Calculated properties

With MACE-MPA-0 (machine-learned potential), we obtain for NbTiTa4C2N4 (P3m1, no. 156) a formation energy of -0.83 eV per atom. With PET-MAD-S 1.6 (machine-learned potential), we obtain for ZnMgSSe (R3m, no. 160) (on the lattice of CdZnSSe) a lowest optical phonon at the zone centre (negative if imaginary) of 78.79 cm⁻¹.